Computed values

ZnPt$_5$Sc$_2$ [Pbam, orthorhombic], (100) facet, film thickness 13.9 Å by HSEsol (remark: doubtful: it includes the strain energy of another functional's geometry) → surface formation energy 2.30 J m⁻²
Co$_2$ZrAs$_2$ [P4/nmm, tetragonal], (100) facet, film thickness 5.9 Å by GGA-PBEsol → surface formation energy 1.37 J m⁻²